Computed values

Mo2SnSe6 (molybdenum tin selenide) (#8), neutral Se-on-Mo antisite (Se(Mo)) (site 2 of 2), periodic cell with 27 atoms / HSE06 (remark: doubtful: the cells may differ in a second way, such as a distortion that only some of them made, so their differences needn't come from the stated change) / average DOS within approximately ±0.4 eV of the Fermi level 0.111 states/eV per atom
Sn3Ge3Se4Te2 (Cm) / GGA-PBEsol / E_f -0.28 eV per atom
Sc3Te (scandium telluride) (#63) / r²SCAN / average DOS within approximately ±0.4 eV of the Fermi level 1.035 states/eV per atom / VRH shear modulus G 38.29 GPa / VRH Young's modulus 96.94 GPa / VRH Poisson's ratio 0.266 / polycrystalline longitudinal elastic wave velocity vl 5.112 km s⁻¹ / transverse elastic wave velocity in the polycrystal 2.886 km s⁻¹
intermetallic Ta4Co3 (#191), neutral B interstitial (B(i)), periodic cell with 28 atoms / r²SCAN / largest host-atom relaxation distance 0.552 angstrom
Zr3PbO8 (zirconium lead oxide) (#121) / HSE06 / calculated widest band gap in the vicinity of the Fermi level 3.840 eV / calculated highest occupied to lowest unoccupied eigenvalue gap 3.840 eV
ZrWCoSi2 (zirconium tungsten cobalt silicide) (#119), (1 0 0)-oriented surface, 5.6 Å thick layer / PBEsol+DMFT / maximum long-time d-shell magnetic moment in the paramagnetic phase 0.283 μ_B / largest instantaneous d-shell moment m_inst 1.457 μ_B / quasiparticle mass enhancement 1/Z 1.132
Cd2Zn4SeTe5 (#156) / GGA-PBEsol / a-axis lattice constant 4.330 angstrom / lattice constant c 21.39 angstrom
CaBiS2Br (1 1 0) (#12), 7.7 Å thick layer / HSE06 / average nearest-neighbor distance ⟨dNN⟩ 2.628 angstrom / slab thickness between the outermost nuclei 6.772 angstrom / separation of the closest pair of atoms 2.482 angstrom
MgCdZn3Te5 (Imm2) / HSE06 / a-axis lattice constant 4.436 angstrom / b lattice parameter 4.440 angstrom / lattice constant c 31.63 angstrom / ρ_calc 5.176 g/cc / average nearest-neighbor distance ⟨dNN⟩ 2.711 angstrom / separation of the closest pair of atoms 2.674 angstrom
Sn2Ge3C (P3m1), (11-20) surface, 5.9 Å film / optB88-vdW / WF 4.49 eV
Hf4Te5S3 (#8) / optB88-vdW (remark: doubtful: it includes the strain energy of another functional's geometry) / E_f -1.23 eV per atom
intermetallic Co3Pt (1 0 0) (#139), 5.4 Å thick layer / GGA-PBEsol / calculated band gap Eg 0.00 eV
Ge2SbTe4 (1 1 0) (#12), 7.8 Å thick layer / HSE06 (remark: doubtful: it includes the strain energy of another functional's geometry) / surface formation energy 0.17 J/m^2
LaPtPdIn (P63mc) / PET-OMAD-S (machine-learned potential) / VRH shear modulus G 26.52 GPa / VRH Young's modulus 72.85 GPa / second-order elastic constant C11 142.4 GPa / second-order elastic constant C12 94.79 GPa / second-order elastic constant C13 69.12 GPa / second-order elastic constant C33 122.3 GPa
intermetallic YCu2Zn (1 0 0) (#62), 10.2 Å thick layer / r²SCAN / WF 4.18 eV
BaFeP (barium iron phosphide) (#129) / HSE06 / average DOS within approximately ±0.2 eV of the Fermi level 0.540 states/eV per atom
Zr3W3N4 (zirconium tungsten nitride) (#5) / MACE-MPA-0 (machine-learned potential) / volume 12.9 Å3/atom
zinc-blende CdS (F-43m), Re substituting for Cd, 1 in 16 / HSE06 / calculated widest band gap in the vicinity of the Fermi level 1.475 eV / calculated highest occupied to lowest unoccupied eigenvalue gap 0.000 eV [expt.: undoped CdS (sphalerite, F-43m): band gap = 2.4 eV]
MoIn2SbO8 (#65), neutral O vacancy (V(O)) (next to 2 In and 1 Sb), relative to the pure elements, supercell of 24 atoms / optPBE-vdW (remark: not the ground state; doubtful: it includes the strain energy of another functional's geometry) / energy of formation 3.02 eV
CoSn2 (I4/mcm), Pd substituting for Co, 1 in 8 / PET-OMat-S (machine-learned potential) / ΔE_sub -0.82 eV
CeIr2Sn2 (P4/nmm), (100) surface, 8.8 Å film / r²SCAN (remark: doubtful: it includes the strain energy of another functional's geometry) / surface formation energy 1.03 J/m^2
Nb2Rh (I4/mcm), (100) surface, 9.3 Å film / GGA-PBEsol / surface formation energy 2.61 J/m^2
RhGaSe3 (rhodium gallium selenide) (#11), sheet, layer count 2 / rVV10 / electron affinity (EA) 4.90 eV
ScZrRuCo (F-43m), (110) surface, 6.7 Å film / GGA-PBEsol (remark: doubtful) / average DOS within approximately ±0.2 eV of the Fermi level 0.989 states/eV per atom